Simulation summary

r2SCAN with half a core hole run on amorphous In-Ga-O with In:Ga = 2:1, O atom (neighbours Ga at 1.92 Å (which has 6 O), Ga at 1.97 Å (5 O), In at 2.06 Å (5 O); 2.52 Å from the defect) at an O vacancy (charge 0; the missing O was bonded to 2 In and 1 Ga; nearest metals Ga at 1.5 Å, In at 1.9 Å, In at 2.4 Å, In at 3.2 Å and Ga at 3.3 Å) (remark: such values missed their lab check; a learned potential made the glass) finished: shift of the onset of the O K-edge absorption (relative to the same atom without the defect) = -0.32 eV, shift of the centroid of the O K-edge absorption (relative to the same atom without the defect) = -0.26 eV
DFT-HSE06 run on monoclinic HfO2, N-Nb pair (N_{O}–Nb_{Hf}), charge -1, spin 1/2, on the O site with 4 Hf at a mean 2.20 Å, about C1 symmetry, nucleus: O with 3 Hf at 2.14 to 2.21 Å and 1 Nb at 2.19 Å, 2.19 Å from the atom with the most spin finished: principal ¹⁷O hyperfine value (smallest in size) = 3.85 MHz, principal ¹⁷O hyperfine value (middle in size) = 6.25 MHz, principal ¹⁷O hyperfine value (largest in size) = -7.95 MHz, core-polarization part of the isotropic ¹⁷O hyperfine coupling = 1.81 MHz
harmonic transition-state theory on r2SCAN+rVV10//rev-vdW-DF2 run on surface reaction CH2CH2CO* + O* ⟶ CHCH2CO* + OH* on the Ir(100) slab (remark: the same calculation in rev-vdW-DF2 missed its lab check on barriers) finished: log10 of the forward rate constant in s⁻¹ (200 °C, per site at unit coverages) = 4.6, log10 of the forward rate constant in s⁻¹ (300 °C, per site at unit coverages) = 6.0, log10 of the forward rate constant in s⁻¹ (400 °C, per site at unit coverages) = 7.0, log10 of the backward rate constant in s⁻¹ (300 °C, per site at unit coverages) = 2.5
HSE06 (partly with r2SCAN force constants) + T-matrix and Boltzmann transport run on c-BN, W interstitial defect (W_{i}), neutral, defect concentration 1 × 10²⁰ cm⁻³ (remark: the same calculation in r2SCAN missed its lab check; from a small supercell, whose images affect the defect strongly) finished: lattice thermal conductivity at 200 K = 203 W/(m K), lattice thermal conductivity at 400 K = 152 W/(m K), lattice thermal conductivity at 600 K = 149 W/(m K)
r2SCAN+rVV10 run on bare Ge(100), with buckled dimers (p(2×2)), band of the umbrella of CH3 bonded to C (mixed with the wag of CH2 bonded to C and N; 4 modes per cell) at the reacting site after the step Hf(NEtMe)4 → Hf(NEtMe)3* + NEtMe*, 1.3 nm² cell (remark: the product may have lower forms) finished: harmonic wavenumber (intensity-weighted mean) = 1390 cm-1
HSE06 on r2SCAN geometries run on a-InGaZnO4 (cooling rate 270 K/ps), Zn atom (bonded to 4 O; 3.00 Å from the defect) at an O vacancy holding one H (charge -1; as H on metal; the missing O was bonded to 1 In, 1 Ga and 2 Zn; nearest metals Ga at 1.7 Å, Zn at 1.9 Å, In at 2.1 Å, Zn at 2.2 Å and Zn at 3.4 Å) (remark: such values missed their lab check; a learned potential made the glass; metals trap two of the electrons, and in HSE06 such forms are almost never as stable as charge +1) finished: quadrupole coupling C_Q of ⁶⁷Zn = 25.5 MHz
rev-vdW-DF2 run on adsorbate-free Si(001)-(2x1), band of the antisymmetric Ge-H stretch of GeH2 bonded to two Ge (one mode per cell) at the reacting site after the step Ge2H6(g) → Ge2H5* + H* (at neighbouring atoms of two dimers in one row (bare Si and bare Ge)), cell area 2.4 nm² (remark: the product may have lower forms) finished: mean length of the stretching bonds = 1.541 Å
PBEsol on HSE06 geometries run on sapphire (Al2O3), Mo replacing Al (Mo_{Al}), charge +2, spin 1/2, about C1 symmetry, nucleus: O with 3 Al at 1.89 to 2.07 Å and 1 Mo at 2.02 Å, 2.02 Å from the atom with the most spin finished: isotropic ¹⁷O hyperfine coupling a = -2.63 MHz, axial ¹⁷O hyperfine coupling b (A∥ = a + 2b) = -6.63 MHz, quadrupole coupling eQVzz/h of ¹⁷O = 2.88 MHz, net spin on the atom (in its Voronoi cell) = 0.047 electrons
DD-PBE0 on HSE06 geometries run on ZnO, Cu-Mg pair (Cu_{Zn}–Mg_{Zn}), charge 0, spin 1/2, about C1 symmetry, nucleus: Mg with 4 O at 1.95 to 1.97 Å, part of the defect, 3.24 Å from the atom with the most spin finished: quadrupole coupling eQVzz/h of ²⁵Mg = 1.09 MHz, net spin on the atom (in its Voronoi cell) = -0.001 electrons
harmonic transition-state theory on r2SCAN+rVV10//rev-vdW-DF2 run on surface reaction SiHCl3* → SiCl3* + H* on the (110) face of CsCl-type RuSi with mixed Ru–Si termination and 2.1 preadsorbed C(CH2)3 per nm², 0.97 nm² cell, tmm: trimethylenemethane (remark: the same calculation in rev-vdW-DF2 missed its lab check on clean surfaces' barriers; it may split as it lands; a lower path may have been missed; may be too fast, as any rise to the separated fragments isn't counted) finished: log10 of the forward rate constant in s⁻¹ (200 °C) = 11.5, log10 of the forward rate constant in s⁻¹ (300 °C) = 11.6, log10 of the forward rate constant in s⁻¹ (400 °C) = 11.6
r2SCAN+rVV10 on rev-vdW-DF2 geometries run on uncoated beta-Mo2N(001), ordered monolayer of the carboxylic acid C19H38O2 (R-COOH → RCOO* + ½ H2, R = octadecyl), 1-molecule cell, 5.54 molecules/nm² (remark: not checked against measurements; r2SCAN+rVV10's magnetism here may be an artefact; the uncoated surface has a lower, rebuilt form) finished: reaction energy per molecule (from the uncoated surface and the gas, negative if favourable) = -4.05 eV
PBEsol (partly with r2SCAN force constants) + T-matrix and Boltzmann transport run on AlN, Ta replacing Al (Ta_{Al}), q = +1, S = 1/2, no electron-phonon scattering, defect density 1e20 cm⁻³, orientational average (remark: the same calculation in r2SCAN missed its lab check on dopants that give free carriers; the defect's scattering is probably a little low; leaves out scattering by the defect's spin or reorientation; from a small supercell, whose images affect the defect strongly; the force constants are rough; sensitive to a small gap between the defect's levels) finished: reduction of the lattice thermal conductivity at 300 K = 70 %, added thermal resistivity at 300 K = 7.4 m K/kW